Computed values

compound, method, remark, valence offset (film less substrate) [eV], conduction offset (film less substrate) [eV], lab value
K3OI(100)/cubic ZrO2(110) junction, r2SCAN+rVV10 with HSE06 band edges, -, 0.424, -2.22, -
MgCl2(0001)/MgTi2O5(001) junction, r2SCAN+rVV10 with HSE06 band edges, -, -1.08, 1.48, -
InP(110)/AlF3(10-14) junction, r2SCAN+rVV10 with HSE06 band edges, -, 6.29, -3.07, -
LiCl(100)/TcP3(100) junction, r2SCAN+rVV10 with HSE06 band edges, -, -2.96, 3.99, -
WSe2(0001)/Ba3As2O8(0001) junction, r2SCAN+rVV10 with HSE06 band edges, -, 0.918, -3.94, -
PbS(111)/Ag2BaSnS4(100) junction, r2SCAN+rVV10 with HSE06 band edges, -, 0.885, 0.00743, -
AlInP2(100) [zincblende (110)]/Ga2Te5(121) junction, r2SCAN+rVV10 with HSE06 band edges, -, -0.438, 0.254, -
Fm-3m SrF2(111) on P63mc CuI(10-10), r2SCAN+rVV10 with HSE06 band edges, -, -4.67, 1.81, -
perovskite CaSnO3(100)/LaTaO4(100) junction, r2SCAN+rVV10 with HSE06 band edges, -, -0.468, -1.26, -
"hexagonal GaN(0001)A/cubic ZrO2(111) junction, fit 2", r2SCAN+rVV10 with HSE06 band edges, -, 1.63, -0.170, "the interface of GaN with ZrO2: valence band offset = 1 eV (GaN's edge is the higher, film, ZrO2 by atomic layer deposition, XPS), conduction band offset = 1.2 eV (ZrO2's edge is the higher, film, ZrO2 by atomic layer deposition, XPS)"
P41212 SiO2(001) on P42/nmc ZrO2(001), r2SCAN+rVV10 with HSE06 band edges, -, -0.535, 1.33, -
CuScO2(10-10)/CaO2(001) junction, r2SCAN+rVV10 with HSE06 band edges, -, 1.82, 0.365, -
Fm-3m CaTe(100) on R-3m CuInO2(01-12), r2SCAN+rVV10 with HSE06 band edges, -, 0.681, 1.02, -
BP(110)/SiC(110) (F-43m) junction, r2SCAN+rVV10 with HSE06 band edges, -, 1.56, 1.29, -
P-4m2 CdZnTe2(001) [zincblende (100)] on Fm-3m MgO(100), r2SCAN+rVV10 with HSE06 band edges, -, 2.25, -2.91, -
SrCl2(110)/Sr2SnS4(010) junction, r2SCAN+rVV10 with HSE06 band edges, -, -2.63, 0.428, -
K2SO4(001)/Si(110) junction, r2SCAN+rVV10 with HSE06 band edges, -, -4.07, 2.40, -
SnSe2(0001)/CrCl3(0001) junction, r2SCAN+rVV10 with HSE06 band edges, -, 1.83, -0.812, -
AlF3(10-11)/rhombohedral Ga2O3(0001) junction, r2SCAN+rVV10 with HSE06 band edges, -, -2.50, 3.61, -
Fm-3m K2SiF6(110) on Pnma YF3(010), r2SCAN+rVV10 with HSE06 band edges, -, -0.148, -0.260, -
ZnTe(110)/RbTmO2(10-14) junction, r2SCAN+rVV10 with HSE06 band edges, 4f levels left out, 1.23, -1.86, -
KN3(100)/cubic ZnS(110) junction, r2SCAN+rVV10 with HSE06 band edges, -, -0.787, 1.33, -
CaO(100)/Ca3PN(100) junction, r2SCAN+rVV10 with HSE06 band edges, -, -2.86, 0.835, -
Fm-3m Na2S(110) on F-43m BeSe(110), r2SCAN+rVV10 with HSE06 band edges, -, -1.04, -0.786, -